Calculated properties

Calculations on substitutional Ti on the Si site 2.3 Å below the Mo/Si-terminated (110) surface of tetragonal MoSi<sub>2</sub> with rev-vdW-DF2 (remark: this method missed its lab check on pure metals) yield a Ti-for-Si substitution energy vs. solid titanium and silicon of 0.56 eV and a seg. energy (ref. like site at depth 4.5 Å, negative favors this site) of -0.24 eV.
With r2SCAN+rVV10, we obtain for methoxo(methyl)bis(methylcyclopentadienyl)hafnium adsorbed on a full inhibitor layer of acetic acid (bound by AcOH → C2H3O2* + ½ H2; 7.4 per nm²) on bare W(110) slab (1.48 nm² cell) a shortest H···H distance between the molecule and an inhibitor of 2.28 angstrom, an elevation of the precursor's Hf above the highest non-hydrogen atom of the undisturbed layer of 4.1 angstrom and a net Bader charge of the adsorbed molecule of 0.00 e.
With r2SCAN+rVV10, we obtain for an Al atom (in C2H7AlN; bonded to N and C, and to 2 O of the surface) of the adsorbed product of the step O-AlEt2* + NH3 → O-AlEt(NH2)* + C2H6 (earlier: AlEt3 monomer binds at O-H and loses Et as C2H6) on α-cristobalite SiO<sub>2</sub>(101) with 4.9 Q³ silanols/nm² (coverage 0.61 per nm²) (remark: the product may have lower forms) an Al–N bond length of 1.85 angstrom, an Al–C bond length of 1.95 angstrom, a length of the shortest bond from aluminum to surface oxygen of 1.73 angstrom, a longest adsorbate–surface Al–O bond of 1.99 angstrom and a vertical distance above the highest heavy atom of the adsorbate-free surface of 0.9 angstrom.
Calculations on the reaction GaMe3 → GaMe2* + Me* (GaMe3 = trimethylgallium) on non-crystalline HfO<sub>2</sub> with 6.7 surface OH groups per square nanometer (1.19 nm² cell, gas at 10 Pa) with transition-state theory on ωB97M-V//r2SCAN+rVV10 (remark: r2SCAN+rVV10 missed its lab check on sticking probabilities; one patch of a glass that a learned potential made; with estimated vibrations) yield a log10 of the rate constant from the adsorbed state in s⁻¹ at 250 °C of 5.8.
Calculations on an O atom (bonded to 1 In, 1 Ga and 2 Zn; 2.51 Å from the defect) at an O vacancy holding two H (charge +2; as one H on metal and a hydroxyl; the missing O was bonded to 2 In and 2 Ga; nearest metals Ga at 1.8 Å, In at 2.0 Å, Ga at 2.4 Å, In at 2.6 Å and In at 3.7 Å) in amorphous InGaZnO4 (cooled at 270 K/ps) with HSE06 on r2SCAN geometries (remark: such values missed their lab check; a learned potential made the glass) yield a nuclear quadrupole coupling constant C_Q of ¹⁷O of 4.66 MHz.
Calculations on an Al-vacancy complex (Al<sub>Si</sub>–v<sub>Si</sub>) in diamond cubic Si (charge 0, spin 1/2, about C2h symmetry, nucleus: Si with 4 Si at 2.34 to 2.36 Å, 2.36 Å from the atom with the most spin, mean of 4 alike) with PBEsol on HSE06 geometries (remark: sensitive to the k-mesh) yield a net spin within the atom's Voronoi cell of 0.019 electrons.
Calculations on Ni on B's site in cubic BAs (space group F-43m) (charge -1, 2 unpaired electrons) with HSE06 (remark: from a small supercell, whose images affect the defect strongly) yield a nearest-neighbor Ni–As distance (4 As atoms) of 2.21 angstrom.
With binary-encounter-Bethe (BEB) theory on Hartree-Fock orbitals with an ωB97M-V threshold, we obtain for gaseous MnCp2 (name: bis(cyclopentadienyl)manganese) (remark: not checked against measurements; its ionization threshold is unsure; Hartree-Fock's electronic state may differ from DFT's; a ground state's spin is unsure) an electron-impact ionisation rate coefficient for Maxwellian electrons at kT = 2 eV of 1.9e-15 m³/s, an electron-impact ionisation rate coefficient for Maxwellian electrons at kT = 3 eV of 9.3e-15 m³/s, an electron-impact ionisation rate coefficient for Maxwellian electrons at kT = 5 eV of 4.4e-14 m³/s and an electron-impact ionisation rate coefficient for Maxwellian electrons at kT = 10 eV of 1.9e-13 m³/s.
Calculations on the reaction Si-OH + NH3 → Si-NH2 + H2O of one molecule with one Si-OH bond in amorphous Si<sub>36</sub>O<sub>75</sub>H<sub>6</sub> cell representing SiO<sub>2</sub> with one OH per six silicon atoms (at one 1.62 Å bond picked for a low product, with the attacked Si bonded to 4 O, and the leaving O to 1 H and 1 Si at an angle of 114° to the bond) with r2SCAN on r2SCAN+rVV10 geometries (remark: not checked against measurements; the glass is a bond-switching model; other bonds change too) yield an energy of the unreacted molecule adjacent to the bond vs. the isolated molecule and guest-free glass of -0.32 eV.
Calculations on the reaction AsH3(g) → AsH2* + H* (dissociative adsorption; AsH2 goes to the Ga atom and H to the Ge atom) at the two atoms of one dimer (bare Ge and bare Ga) on bare Ge(001)-2×1 surface (2.56 nm² cell) with RPBE//r2SCAN+rVV10 (remark: not checked against measurements; the adsorbed state is at another site) yield an adsorption energy before reaction (negative if bound) of -0.19 eV.
Calculations on the reaction Ni(iPr-amd)2* → Ni(CH3CH(CH3)NC(CH2)NCH(CH3)CH3)(iPr-amd)* + H* on Si-terminated NiSi2(111) (iPr-amd: N,N'-diisopropylacetamidinate) with harmonic transition-state theory on rev-vdW-DF2 (remark: this method missed its lab check on barriers) yield a 200 °C forward rate constant, log10(k/s⁻¹) of -6.1, a 300 °C forward rate constant, log10(k/s⁻¹) of -2.8, a 400 °C forward rate constant, log10(k/s⁻¹) of -0.4, a log10 of the site-normalized backward rate constant in s⁻¹ at unit coverages, 300 °C of -7.0 and a log10 of the reaction probability per incident gas molecule at 300 °C of 0.0.
Calculations on the homogeneous gas-phase protolytic reaction between TaBr<sub>5</sub> and CH<sub>3</sub>OH producing Ta(CH<sub>3</sub>O)Br<sub>4</sub> and HBr with transition-state theory with Eckart tunneling on ωB97M-V//ωB97X-D3(BJ) (remark: this method missed its lab check on rates; overstated, as the saddle lies below the reactants) yield a log₁₀[k<sub>∞</sub>(100 °C)/(cm³ molec⁻¹ s⁻¹)] of -12.9, a log₁₀[k<sub>∞</sub>(200 °C)/(cm³ molec⁻¹ s⁻¹)] of -13.2, a log₁₀[k<sub>∞</sub>(300 °C)/(cm³ molec⁻¹ s⁻¹)] of -13.3 and a log₁₀[k<sub>∞</sub>(400 °C)/(cm³ molec⁻¹ s⁻¹)] of -13.3.